Simulation summary

[PET-OMat-S (machine-learned potential)] AgAu2In (F222): energy of mixing from Au3In and Ag3In in the I4/mmm structure = -40.01 meV/atom